{"compound": "monoclinic HfO₂", "system": "hydrogen interstitial adjacent to the hydrogen interstitial (Hᵢ–Hᵢ), total spin moment of 1 μB in the -1 charge state and 0 μB in the -2 charge state, with a metastable structure in the -1 charge state", "method": "HISS", "remark": "one charge is never the lowest (negative U); it has rearranged away from the named sites; the pair isn't bound at some charges; the host also self-traps holes; such values missed their lab check", "Eem for hole capture at q = -2 (vertical, if radiative) [eV]": 1.57, "Franck-Condon photoionization energy for hole release from charge -1 [eV]": 5.55}